formula & space group & case & theory & remark & result & lab value \\
\hline
NaLi$_5$O$_6$ & Cm & - & PBEsol+D3 & - & volume 9.2 Å³ per atom & - \\
chalcopyrite zinc germanium arsenide & - & +3.6% biaxial strain in the (110) plane, other dimensions held & DFT (r2SCAN) & - & lowest optical phonon frequency at Γ (imaginary shown as negative) 78.02 cm^-1 & - \\
YNb2Ge2 & I4/mmm & on the lattice of YV2Ge2 & hybrid DFT (HSE06) & - & D(E) averaged from about 0.2 eV below to about 0.2 eV above E$_F$ 0.237 states/eV per atom & - \\
Ge$_5$Sn$_3$ & P-4m2 & - & DFT (r2SCAN) & - & volume 27.3 Å³ per atom & - \\
Os$_4$Al$_3$Si & P4/mmm & on the lattice of Fe4Al3Si & DFT (PBEsol) & - & mean nearest-neighbor separation 2.422 angstrom; Os-site bond distance averaged over the first neighbor shell 2.537 angstrom & - \\
Mg$_2$Y$_3$Sc & P4/mmm & +3% uniaxial strain along [100] & DFT (r2SCAN) & - & c 11.93 angstrom; volumetric mass density 3.506 g/cc; mean nearest-neighbor separation 3.324 angstrom; minimum first-shell distance around Y 3.315 angstrom; distance from yttrium to the furthest atom in its first coordination sphere 4.070 angstrom; mean ε$_{trans}$ -1.161 % & - \\
HgCd$_3$S$_3$Se & R3m & - & DFT (LDA) & - & CBM effective mass 0.05 m_0 & - \\
RuNi$_2$Cu & P-6m2 & - & DFT (LDA) & - & D(E) averaged from about 0.2 eV below to about 0.2 eV above E$_F$ 1.097 states/eV per atom; mean carrier speed at the Fermi energy 3.156 10⁵ m/s & - \\
LaIn$_2$HgSi & I4mm & - & PET-OMat-S (machine-learned potential) & - & lowest optical phonon frequency at Γ (imaginary shown as negative) 41.87 cm^-1 & - \\
SrMgBr$_2$ & R-3m & - & r2SCAN+D3(BJ) & doubtful: it includes the strain energy of another functional's geometry & ΔH$_f$ -1.55 eV atom⁻¹ & - \\
MgZn$_5$S$_3$Se$_3$ & P3m1 & -1.2% biaxial strain in the (0001) plane & MACE-MPA-0 (machine-learned potential) & - & strain energy E$_s$ 2.496 meV atom⁻¹; mean in-plane stress (negative in compression) -1.503 GPa & - \\
YPt2Zn & P4/mmm & - & DFT (PBEsol) & - & K$_0$ 147 GPa & - \\
inverse spinel ferroferric oxide & - & - & PBEsol+SOC & - & D(E) averaged from about 0.4 eV below to about 0.4 eV above E$_F$ 1.093 states/eV per atom; highest spin magnetic moment among all atomic sites 3.749 Bohr magnetons; maximum absolute m$_{orb}$ over all atomic sites 0.057 Bohr magnetons & ordered moment = 3.82 μB (single crystal, for Fe, 298 K, A (tetrahedral) site, 1.2% Ti, room temperature uncertain) \\
ZrCo$_3$B & Pm-3m & on the lattice of ZrRh3B & GAM & without LO-TO splitting & highest phonon wavenumber at q = 0 (without LO–TO splitting) 568 cm^-1 & - \\
hydrogen (H) & Pa-3 & at 1 GPa & SCAN+rVV10 & doubtful: the pseudopotential, basis or grid may have caused an error & volume 7.9 Å³ per atom & - \\
CdCN2 & R-3m & +3% biaxial strain in the (11-20) plane & PET-OMat-S (machine-learned potential) & - & strain energy E$_s$ 12.78 meV atom⁻¹; mean in-plane stress (negative in compression) 4.888 GPa & - \\